crystal & space group & system & method & remark & result \\
\hline
In$_4$Sb$_3$Bi & P$\bar{4}$3m & +4.5% biaxial strain in the (001) plane & MACE-MPA-0 (machine-learned potential) & without LO-TO splitting & highest phonon wavenumber at q = 0 (without LO–TO splitting) 159 cm⁻¹ \\
AlBAs$_2$ & P$\bar{4}$m2 & - & PBEsol+D3(BJ) & - & mean atomic volume 17.5 Å^3/atom \\